SiHCH₃ on Si-terminated tetragonal MoSi₂(112) / RPBE//rev-vdW-DF2 (remark: the same calculation in rev-vdW-DF2 missed its lab check) / formation energy (against CH4(g), SiH4(g) and H2(g)): 0.17 eV
amorphous In-Ga-Zn-O (In:Ga:Zn = 5:1:3), O atom (bonded to 3 In and 1 Zn; 3.18 Å from the defect) at an O vacancy (charge 0; the missing O was bonded to 3 In and 1 Zn; nearest metals In at 1.7 Å, In at 1.8 Å, In at 2.7 Å, Zn at 2.7 Å and In at 3.6 Å) / HSE06 on r2SCAN geometries (remark: such values missed their lab check; a learned potential made the glass) / quadrupole coupling C_Q of ¹⁷O: 3.42 MHz
amorphous TiO₂ with 4.1 OH/nm², reaction [C2H5O]* + MoO2Cl2 → Cl* + [C2H5O]MoO2Cl at a full inhibitor layer of ethanol (bound by EtOH + OH* → C2H5O* + H2O; 4.1 per nm²), 1.46 nm² cell, gas at 10 Pa / transition-state theory on r2SCAN+rVV10 (remark: not checked against measurements; in the adsorbed product the ligand only bridges to the surface; no saddle was found; one patch of a glass that a learned potential made; the products lie above the transition state; with estimated vibrations) / log10 of the net rate per site in s⁻¹, ignoring competing reactions (250 °C): 4.2 / log10 of the net rate per site in s⁻¹, ignoring competing reactions (400 °C): 4.1 / log10 of the net rate per site in s⁻¹, ignoring competing reactions (550 °C): 4.1
gaseous Rh(cod), name: (1,5-cyclooctadiene)rhodium / r2SCAN-D4//ωB97X-D3(BJ) (remark: not checked against measurements; a ground state's spin is unsure) / adiabatic electron affinity: 0.10 eV / anion vertical detachment energy: 0.32 eV
indium mononitride, chromium substituting for indium / HSE06 (remark: an unsure finite-size correction; less sure for a partly filled d or f shell; a charge may not be stable; this method missed its lab check) / transition level above valence band (+2/+1): 0.01 eV / transition level below conduction band (+2/+1): 0.67 eV
one V atom on free-standing monolayer 1T-PtSe2 with one Se vacancy in the upper face, where it lands from below / r2SCAN+rVV10 / Bader charge of V: 1.06 e / Hirshfeld moment of V: 3.01 μB / net spin moment: 3 μB / shortest V-Se distance: 2.49 Å
gas-phase dissociation IMe⁺ → C4H5N2 (SMILES C[N+]1=[C-][N]C=C1) + CH3⁺, parent molecule: 1,3-dimethylimidazol-2-ylidene / ωB97M-V//ωB97X-D3(BJ) (remark: not checked against measurements) / dissociation energy at 0 K: 5.22 eV
AlN:Zn,Ta (8.33 and 4.17 cat%, respectively), layered hexagonal structure with the layers fixed flat, stress-free, one quasi-random Al42Zn4Ta2N48 cell / r2SCAN+rVV10 / mean Bader charge of Al: 2.52 e / mean Bader charge of Zn: 1.16 e / mean Bader charge of Ta: 2.56 e / mean Bader charge of N: -2.41 e
(0001) Al₀.₂₅Ga₀.₇₅N capped with Al₂O₃, Al atom (bonded to 4 O at 1.71 to 1.81 Å; 2.5 Å from the defect's centre; 4.2 Å into the amorphous Al2O3 from the interface at the N face (000-1) of Al0.25Ga0.75N) at an O vacancy (charge +1; spin moment 1 μB; 3.2 Å into the amorphous Al2O3 from the interface at the N face (000-1) of Al0.25Ga0.75N) in a stack / HSE06 ΔSCF (remark: atoms' shifts narrowly missed their lab check; one small model of the interface; the glass has partly ordered; the mean of any spin-split line; the frozen core made Al's shifts 12% off in test molecules) / core-level Al 2p binding-energy shift (relative to the same atom without the defect): 0.18 eV
gaseous Co(SiCl3)(CO)3, name: tricarbonyl(trichlorosilyl)cobalt / PBE0-D3(BJ)//ωB97X-D3(BJ) / electronic energy of the triplet relative to the singlet: 0.27 eV
the reaction CH3C(O)C(CH)CH2* → CH2C(CH)C(CH2)O* + H* on Ru(10-11) / RPBE//rev-vdW-DF2 / activation barrier from the adsorbed reactant: 0.66 eV
two-atom system of uncharged Be and Ir in free space, lowest electronic state found, head-on collision, by centre-of-mass energy / scalar-relativistic r2SCAN (remark: not checked against measurements) / distance of closest approach (at 300 eV): 0.583 Å / distance of closest approach (at 1000 eV): 0.3912 Å / distance of closest approach (at 3000 eV): 0.2506 Å
low-density a-InGaZnO₄ (ρ = 5.53 g/cm³), Ga atom (bonded to 4 O; 2.31 Å from the defect) at interstitial H (charge -1; as a hydroxyl; nearest metals Ga at 2.3 Å, Zn at 2.6 Å, In at 2.8 Å, In at 2.8 Å and Zn at 2.9 Å) / HSE06 on r2SCAN geometries (remark: such values missed their lab check; a learned potential made the glass; it may ionize in a larger cell; metals trap two of the electrons, and in HSE06 such forms are almost never as stable as charge +1; includes a lasting rearrangement of the glass) / quadrupole coupling C_Q of ⁷¹Ga: -20.8 MHz
amorphous MoO3 with 4.1 OH per nm² (a model of molybdenum's native oxide), reaction [C4H9S]* + Hf(NMe2)4 → NMe2* + [C4H9S]Hf(NMe2)3 (Hf(NMe2)4 = tetrakis(dimethylamido)hafnium) at a full inhibitor layer of butanethiol (bound by BuSH + OH* → C4H9S* + H2O; 4.1 per nm²), less one molecule per cell,, 1.46 nm² cell / optB88-vdW//r2SCAN+rVV10 (remark: not checked against measurements; in the adsorbed product the ligand only bridges to the surface; one patch of a glass that a learned potential made) / reaction energy (from the separated reactants to the adsorbed products): -0.61 eV
bare C54-phase TiSi₂(001), tricarbonyl(trimethylenemethane)ruthenium adsorbed on a full inhibitor layer of aniline (bound by aniline → C6H6N* + H*; 4.5 per nm²), 1.57 nm² cell / transition-state theory on optB88-vdW//r2SCAN+rVV10 (remark: not checked against measurements; the slab has a lower form; with estimated vibrations) / log10 of the rate constant of molecular desorption in s⁻¹ (150 °C): 12.6
Σ17 (410)[001] symmetric tilt grain boundary in bcc Ta / PBEsol + Landauer transport (remark: the same calculation in r2SCAN missed its lab check) / specific resistance: 0.581 fΩ m² / mean electron reflection probability: 51.3 % / Landauer conductance per area: 0.8828 ×10¹⁵ S/m²
a-In-Zn-O (cation ratio In:Zn = 5:1), In atom (bonded to 5 O; 3.91 Å from the defect) at interstitial H (charge +1; as a hydroxyl; nearest metals Zn at 2.2 Å, In at 2.5 Å, In at 2.5 Å, Zn at 2.7 Å and In at 2.8 Å) / HSE06 on r2SCAN geometries (remark: such values missed their lab check, which had only other elements; a learned potential made the glass) / quadrupole coupling C_Q of ¹¹⁵In: -196 MHz
Co at the Σ13 (320)[001] symmetric tilt grain boundary in fcc Cu, substituting on the most open Cu site, one solute atom per 0.69 nm² / r²SCAN (remark: this method missed its lab check) / segregation energy from a substitutional site in bulk Cu (negative if bound): -0.01 eV
adsorbed Co(CH₂CHCH₂) on Al/Co-terminated CoAl(110) / rev-vdW-DF2 (remark: the program warned about an electronic state) / shortest bond from adsorbate Co to surface Co: 2.22 Å / shortest bond from adsorbate Co to surface Al: 2.59 Å / longest Co-C bond length within the adsorbate: 2.05 Å / longest C-H bond length within the adsorbate: 1.10 Å / C-C bond length within the adsorbate: 1.41 Å
Cr(CO)₆ on an initially clean (100) surface of TiN, coverage 0.86 per nm², intact / rev-vdW-DF2 (remark: the same calculation in r2SCAN+rVV10 missed its lab check) / adsorption energy (negative if bound): -1.21 eV
amorphous In-Ga-Zn-O (In:Ga:Zn = 3:2:1), In atom (neighbours O at 2.06, 2.07, 2.10, 2.10 and 2.48 Å; nearest metal Ga at 3.02 Å; 2.33 Å from the defect) at an O vacancy (charge +1; the missing O was bonded to 3 In and 1 Ga; nearest metals Ga at 1.5 Å, In at 1.9 Å, In at 2.3 Å, In at 2.9 Å and Ga at 3.7 Å) / LAK on r2SCAN geometries (remark: not checked against measurements; a learned potential made the glass; the isotropic part lacks core polarization; this form is never the stable one in HSE06) / isotropic ¹¹⁵In hyperfine coupling: -53.5 MHz / principal ¹¹⁵In hyperfine value (smallest in size): -46.6 MHz / principal ¹¹⁵In hyperfine value (middle in size): -56.6 MHz / principal ¹¹⁵In hyperfine value (largest in size): -57.4 MHz
Cl-covered Ge(001)-2×1, reaction SiH4(g) + Cl* → H* + SiH3Cl(g) (exchange with a surface group; the two bonds swap partners) at a surface Ge atom, 2.56 nm² cell / r2SCAN+rVV10 / zero-point correction to the activation barrier (from the adsorbed state): -0.03 eV / zero-point correction to the transition-state energy (relative to the separated reactants): 0.02 eV / zero-point correction to the adsorption energy before reaction: 0.05 eV / zero-point correction to the reaction energy (from the separated reactants to the separated products): 0.03 eV
decomposition of adsorbed Ir(CH₂CHCH₂)₃ to adsorbed Ir(CH₂CHCH₂)₂ and adsorbed CH₂CHCH₂ on Al/Ir-terminated IrAl(110) / harmonic transition-state theory on RPBE//rev-vdW-DF2 (remark: only an estimate, as no saddle converged; the reactant is unbound in this method, so this means little) / log10 of the forward rate constant in s⁻¹ (200 °C): 5.3 / log10 of the forward rate constant in s⁻¹ (300 °C): 6.9 / log10 of the forward rate constant in s⁻¹ (400 °C): 8.0
solution-phase reaction CH₃C(O)OOH + GeH(GeH₃)₂(SiH₃) → CH₃COOH + Ge(OH)(GeH₃)₂(SiH₃) (solvent: water), undissociated molecules at 1 mol/L in pure water, no explicit solvent / LC-ωPBE-D3(BJ)/SMD//B3LYP-D4 (remark: checked against only a few measurements) / Gibbs energy of reaction at 25 °C: -350.1 kJ/mol